According to MACE-MPA-0 (machine-learned potential), BaCa₂Ag in P4/mmm, No. 123 has a lowest Γ-point phonon frequency excluding acoustic modes (imaginary reported as negative) of 43.14 cm-1.
At the HSE12s level, Ti₅Fe in P4/mmm, No. 123 shows a lowest Γ-point phonon frequency excluding acoustic modes (imaginary reported as negative) of 133.3 cm-1.
At the PET-OMAD-S (machine-learned potential) level, HfZr3Pd2 in P4mm shows a lowest Γ-point phonon frequency excluding acoustic modes (imaginary reported as negative) of 70.67 cm-1.
At the PET-OMat-S (machine-learned potential) level, Ti₂TaAlC₂ in P6₃mc, No. 186 shows a lowest Γ-point phonon frequency excluding acoustic modes (imaginary reported as negative) of 55.65 cm-1.
According to hybrid DFT (HSE06), CdLuAsS in R3m (on the lattice of CdInAsS) has a lowest Γ-point phonon frequency excluding acoustic modes (imaginary reported as negative) of 23.23 cm-1.
According to DFT (r2SCAN), VRuO4 in Cmmm (remark: doubtful: the cells may be in different spin or electronic states, so their differences needn't come from the stated change) has a lowest Γ-point phonon frequency excluding acoustic modes (imaginary reported as negative) of -337.4 cm-1.
At the HSE12s level, LuIn₂Al in P4/mmm, No. 123 shows a lowest Γ-point phonon frequency excluding acoustic modes (imaginary reported as negative) of 92.32 cm-1.
According to DFT-PBEsol, NiNb2O6 in C2/m has a lowest Γ-point phonon frequency excluding acoustic modes (imaginary reported as negative) of -136.7 cm-1.